Simulation summary

C₄ErTa₃ (Cmmm, No. 65), neutral C vacancy / DFT (r2SCAN) (remark: 4f moments left out) / ΔM_tot per vacancy: 0.00 μB
calcium pyrovanadate (Ca₂V₂O₇) (P1̄, No. 2), gap: HSE06, wavelength: 589, thickness: 500 / r2SCAN with independent particles and HSE06's gap, at 589 nm / index of refraction at λ = 589 nm (if hν is below the direct bandgap): 2.05 / optical birefringence at λ = 589 nm (provided ħω is below the direct bandgap): 0.099
Sc2ZnN (P4/nmm), neutral N vacancy, N-rich / DFT (r2SCAN) / ΔE_f: 4.46 eV
B₂O₆SnZn (R3̄, No. 148) / hybrid DFT (HSE06) / calculated electronic band gap: 5.17 eV